Formula  Space group  Method  Remark  Result
Ag₂CdSnTe₃S  Cm, #8  HSE06  -  computed band gap 0.7 eV
HfZr₂(11-21) surface  P6/mmm, #191  r2SCAN  -  surface energy 2.0 J/m²
Ca9Sn3O2  P-3m1  HSE06  -  computed band gap 0.5 eV
Sr₃Rh₂  R-3, #148  r2SCAN  the magnetic order is undecided  largest atomic moment 0.14 μB; magnetisation 0.03 T; size of the spin polarisation at Fermi level 24 %